[r2SCAN meta-GGA] amorphous InGaZnO4 (cooled at 3 K/ps), O atom (bonded to 2 In, 1 Ga and 1 Zn; 2.71 Å from the defect) at interstitial H (charge -1; as H on metal; nearest metals Zn at 1.6 Å, Zn at 1.9 Å, In at 2.5 Å, Zn at 2.7 Å and In at 2.8 Å) (remark: not checked against measurements; a learned potential made the glass; usually not the lowest form at this charge; includes a lasting rearrangement of the glass; without the cell's charged background, about 0.2 eV higher per unit of positive charge; with the core hole its sign may differ): initial-state contribution to the O 1s binding energy shift from the average over O atoms in the defect-free film = 0.10 eV, initial-state O 1s core-level binding energy shift relative to the same atom in the defect-free structure = 0.04 eV
[transition-state theory on RPBE//r2SCAN+rVV10] α-cristobalite SiO2(101) terminated by 4.9 non-geminal single silanol groups per nm², reaction O-Zr(C5H5)(NMe2)2* + H2O + H2O → O-Zr(C5H5)(NMe2)(OH)* + HNMe2 + H2O (co-reactant's ligand exchange; following O-H* + ZrCp(NMe2)3 → O-Zr(C5H5)(NMe2)2* + HNMe2; the grafted Zr is bonded to one O of the surface), 1.63 nm² surface cell (remark: r2SCAN+rVV10 missed its lab check on barriers; a higher saddle may lie on the way; the products lie above the transition state): log10 k_ads→TS (k in s⁻¹) at 100 °C = 0.9, log10 k_ads→TS (k in s⁻¹) at 200 °C = 3.5, log10 k_ads→TS (k in s⁻¹) at 300 °C = 5.2, log10 k_ads→TS (k in s⁻¹) at 400 °C = 6.4